extra Co atom in H-free amorphous silicon oxycarbide with 9% C, q = -1 e, Fermi level in mid-gap, arithmetic mean over the global-minimum sites of the cells; PBEsol on r²SCAN geometries (remark: not checked against measurements; the glass is a bond-switching model); solution energy referenced to bulk Co 4.11 eV; solution energy relative to an isolated Co atom -1.71 eV
cobalt disilicide [Fm-3m, no. 225], vanadium interstitial; RPBE on r²SCAN geometries (remark: not checked against measurements); solution energy of V relative to bulk V -0.81 eV